Be3CdO4 [I-42m] by r2SCAN+rVV10 -> GH 83.44 GPa, E_VRH 217.6 GPa, elastic modulus C11 294.1 GPa, elastic modulus C12 142.1 GPa, elastic modulus C13 150.3 GPa
Hf4Ti3N7 [C2/m] by PET-OMAD-S (machine-learned potential) -> GH 153.4 GPa, E_VRH 384.2 GPa, Poisson's ratio (Hill) 0.252, longitudinal wave speed cL in a polycrystal 6.571 km/s, vt (polycrystal) 3.783 km/s, elastic Debye temperature θD 569.8 K